Simulation summary

* rhombohedral BiFeO3 (R3c), Sn substituting for Bi, 1 in 6: DFT-PBE (remark: doubtful) total magnetization of the cell 0.072 μ_B, maximum atom-resolved spin moment 3.609 μ_B
* SnPb3O4 (I4mm, tetragonal), 2D slab, 3L: rVV10 mean NN distance 2.294 angstrom, vertical height h between the lowest and highest atoms 12.65 angstrom, mean interlayer distance 5.090 angstrom
* hexagonal cadmium selenide, (10-10) facet, thickness t = 7.6 Å: DFT-PBE γ_surf 0.2 J/m2
* Ni2InSb (Pmn2_1, orthorhombic), (100) facet, thickness t = 5.7 Å: DFT-PBE mean NN distance 2.527 angstrom, geometric slab thickness excluding atomic radii 4.114 angstrom, smallest interatomic separation 2.471 angstrom
* CuNi3Zn4 (I4/mmm, tetragonal): DFT-PBEsol formation energy per atom -0.2 eV per atom
* InGaScAlO6 (Cm): DFT-PBE (remark: doubtful: it includes the strain energy of another functional's geometry) mixing energy relative to InGaAl2O6 and InGaSc2O6 in the Cm structure 39.15 meV atom⁻¹
* rocksalt lanthanum antimonide, (110) facet, thickness t = 4.6 Å: DFT-r2SCAN E_vac − E_VBM 4.0 eV
* InTe (Fm-3m), (110) surface, 8.7 Å film: DFT (LDA) (remark: doubtful) electronic density of states near the Fermi level (within about 0.2 eV) 0.465 states/eV per atom
* InGa2Al2Sb4As (Cm, monoclinic): DFT (LDA) directionally averaged hole effective mass (harmonic mean) 0.077 m₀, mixing energy relative to InGa2Al2Sb5 and InGa2Al2As5 in the Cm structure 18.66 meV atom⁻¹
* TeMoO6 (P4cc, tetragonal): DFT-PBEsol (remark: doubtful) unit-cell parameter c 7.713 angstrom
* ordered Si0.5Ge0.25Sn0.25 (R3m, rhombohedral): DFT (LDA) (remark: doubtful) electronic density of states near the Fermi level (within about 0.2 eV) 0.058 states/eV per atom
* IrMoO5 (Amm2, orthorhombic): PET-OMAD-S (machine-learned potential) min. optical phonon freq. at Γ (imag. as negative) 86.65 cm^-1
* beta-TaNO (P2_1/c, monoclinic), (010) facet, thickness t = 10.1 Å: DFT-PBE γ_surf 3.0 J/m2
* V2CN (P4/mmm, tetragonal), (110) facet, thickness t = 4.1 Å: MACE-MPA-0 (machine-learned potential) γ_surf 1.3 J/m2
* In2Ag5AuO4 (Pm, monoclinic): DFT-PBE electronic density of states near the Fermi level (within about 0.4 eV) 0.155 states/eV per atom
* Ag, (0001) film, about 7 Å thick, with In for the outermost Ag: DFT (LDA) calculated electronic band gap 0.0 eV
* Ca4ZnO5 (I4/m, tetragonal), (110) facet, thickness t = 15.9 Å: DFT-PBE conduction band minimum below the vacuum level 1.3 eV
* InGa2As3 (P21), Zn substituting for Ga (site 1 of 2), 1 in 8: PBE+D3 (remark: doubtful: it includes the strain energy of another functional's geometry) ΔE_sub 0.5 eV
* In2Ga4SeS5, neutral S vacancy (site 1 of 5) in a sheet, 36-atom cell: DFT-r2SCAN (remark: doubtful) conduction band minimum below the vacuum level 4.7 eV
* 3R-molybdenum disulphide (R3m, rhombohedral), 2D slab, 5L: PBE+D3(BJ) cleaving energy 0.6 J/m2
* BiSbTe3 (R3m, rhombohedral), 2D slab, thickness 1 layer: DFT (LDA) (remark: doubtful: it includes the strain energy of another functional's geometry) formation energy per atom -0.1 eV per atom
* Bi3SbSe3Te3, neutral Se-site vacancy (VSe) (next to 3 Bi) in a sheet, supercell size: 20 atoms: revPBE E_vac − E_VBM 4.8 eV
* Zr4MoC5 (R-3m, rhombohedral), Zr-site W (WZr) (site 1 of 2), 1 of 12 replaced: DFT-PBE electronic density of states near the Fermi level (within about 0.4 eV) 0.283 states/eV per atom
* AuCuSnBi (Pmm2, orthorhombic): vdW-DF formation energy per atom 0.1 eV per atom